Task: estimate the r2SCAN+rVV10 result for nitrogen replacing boron in α-molybdenum diboride (with 12.5% nitrogen).
Answer: density of states N(E) averaged over approximately E_F ± 0.4 eV 0.320 states/eV per atom

Task: estimate the GGA-PBEsol result for a manganese aluminum(1 0 0) slab [Pmma, no. 51] (film 21.3 angstroms in thickness).
Answer: surface energy γ 1.94 J m⁻²

Task: estimate the LDA result for tin replacing antimony in CdAlSbSe [R3m, no. 160] (on 1 of 16 sublattice sites) (remark: doubtful: it includes the strain energy of another functional's geometry).
Answer: ΔE_sub 1.33 eV

Q: What does HSE06 give for the (101) surface of BaAl2Te4 [P4/nbm] (10.5 Å film)?
A: The mean nearest-neighbour (NN) spacing is 2.689 angstrom, the z_max − z_min of the slab's atomic positions is 9.558 angstrom and the minimum atomic pair distance r_min is 2.451 angstrom.

Q: What does HSE06 give for scandium replacing yttrium (next to 12 Ni and 4 Y) in Y3Ni8Ag [R3m, no. 160] (on 1 of 9 sublattice sites) (remark: doubtful: it includes the strain energy of another functional's geometry)?
A: The ΔE_sub is -0.23 eV.

Q: What does N12 give for a neutral B interstitial in Y3VPd12 [P4/mmm] (32-atom cell, from the pure elements) (remark: doubtful: it includes the strain energy of another functional's geometry)?
A: The defect formation energy is -1.34 eV.

Q: What does r2SCAN+D3(BJ) give for Ga2NAs [Cm, no. 8]?
A: The density of states N(E) averaged over approximately E_F ± 0.4 eV is 0.070 states/eV per atom.

Q: What does N12 give for an YSc4Ir5(1 1 0) slab [P4/mmm, no. 123] (film 9.1 angstroms in thickness)?
A: The theoretical electronic band gap is 0.00 eV.

Q: What does DSH give for BaMg2P2 [I4/mmm, no. 139]?
A: The theoretical widest gap in the density of states around E_F is 1.469 eV and the theoretical HOMO-LUMO gap is 1.469 eV.

Task: estimate the PET-OMAD-S (machine-learned potential) result for MgHgSe2 [Pmn21].
Answer: volume 27.4 Å³/atom

Q: What does HISS give for a nanosheet of ZrSnS2Se2 [Pmn2_1, no. 31] (2-layer)?
A: The theoretical E_g^dir is 1.686 eV.

Task: estimate the HSE06 result for bismuth replacing selenium (site 2 of 3) in ordered CdSe0.5Te0.5 [Pmm2, no. 25] (on 1 of 6 sublattice sites) (remark: doubtful).
Answer: net μ_spin per cell 0.000 Bohr magnetons and highest spin magnetic moment among all atomic sites 0.000 Bohr magnetons

Task: estimate the GGA-PBEsol result for a neutral O vacancy (site 4 of 8) in MgZn7O8 [R3m] (48-atom cell, from the pure elements).
Answer: defect formation energy 3.77 eV

Q: What does AM05 give for Ir substituting for Hg in zinc-blende HgSe [F-43m] (1 in 16) (remark: doubtful: it includes the strain energy of another functional's geometry)?
A: The ΔE_sub is 2.19 eV.

Task: estimate the r²SCAN result for an Y2ScGe2(1 0 0) slab [P4/mbm, no. 127] (film 7.3 angstroms in thickness).
Answer: mean nearest-neighbour (NN) spacing 2.754 angstrom, z_max − z_min of the slab's atomic positions 6.056 angstrom and minimum atomic pair distance r_min 2.567 angstrom

Q: What does MEAM (force field) give for a L12 FePd3(3 1 1) slab (film 3.5 angstroms in thickness)?
A: The surface energy γ is 1.86 J m⁻².

Q: What does BEEF-vdW give for the neutral scandium self-interstitial in BaScCuTe3 [Cmcm, no. 63] (36-atom host supercell, chemical potentials taken from the elemental phases) (remark: doubtful: it includes the strain energy of another functional's geometry)?
A: The defect formation energy is 1.93 eV.

Q: What does HSE06 give for the (010) surface of YO2 [C2/m] (5.6 Å film)?
A: The ionization potential (IP) is 4.61 eV.

Task: estimate the HISS result for the (10-10) surface of La2PdAl6 [P-3m1] (5.2 Å film) (remark: doubtful).
Answer: density of states N(E) averaged over approximately E_F ± 0.2 eV 0.353 states/eV per atom

Task: estimate the r2SCAN+D3(BJ)-ATM result for the neutral nitrogen vacancy (next to 6 Sc) in YSc4InN6 [P-3m1, no. 164] (36-atom host supercell, chemical potentials taken from the elemental phases).
Answer: defect formation energy 3.89 eV

Q: What does MACE-MPA-0 (machine-learned potential) give for Cd4S3Se [Pmn21]?
A: The volume is 27.2 Å³/atom.

Q: What does CHGNet 0.3.0 (machine-learned potential) give for TaMn2Ge [Fm-3m]?
A: The volume is 13.3 Å³/atom.

Task: estimate the r2SCAN+SOC result for the (100) surface of Nb8Ir [I4/mmm] (9.7 Å film).
Answer: WF 3.72 eV

Q: What does SCAN+rVV10 give for the (10-10) surface of GaAl2P3 [P31m] (17.3 Å film)?
A: The CBM depth below vacuum is 3.85 eV.

Q: What does MS0 give for a HgZn2Se2Te(11-20) slab [P3m1, no. 156] (film 4.2 angstroms in thickness)?
A: The CBM depth below vacuum is 3.59 eV.

Task: estimate the r²SCAN result for BaSrAg2Sn12 [I4/mmm, no. 139].
Answer: formation energy -0.11 eV atom⁻¹

Task: estimate the MEAM (force field) result for Co3Ni [R-3m, no. 166] (remark: without LO-TO splitting).
Answer: maximum zone-center phonon frequency (no LO-TO splitting) 295 cm⁻¹

Task: estimate the GGA-PBEsol result for Ti4NiPt [P4/mmm].
Answer: theoretical electronic band gap 0.00 eV

Q: What does PBEsol+D3(BJ) give for Cs2NaTlF6 [Fm-3m, no. 225]?
A: The theoretical widest gap in the density of states around E_F is 3.698 eV and the theoretical HOMO-LUMO gap is 3.698 eV.

Q: What does GGA-PBEsol give for Ti2Cr2C3 [C2/m]?
A: The unit-cell parameter a is 10.05 angstrom, the b-axis length is 2.944 angstrom, the length of lattice vector c is 5.055 angstrom, the crystallographic density D_x is 5.497 g/cc, the mean nearest-neighbour (NN) spacing is 1.977 angstrom and the lattice angle β of the conventional cell is 107.7 deg.

Q: What does GGA-PBEsol give for a slab model of the (10-10) surface of YbZnPb (thickness ≈ 8 Å, Li substituted for the outermost Zn) (remark: doubtful)?
A: The WF is 3.59 eV.

Task: estimate the r2SCAN+D3(BJ) result for the neutral zinc vacancy (5-fold site) in CaCu2Zn2 [I4/mmm, no. 139] (periodic cell with 30 atoms).
Answer: density of states N(E) averaged over approximately E_F ± 0.4 eV 0.409 states/eV per atom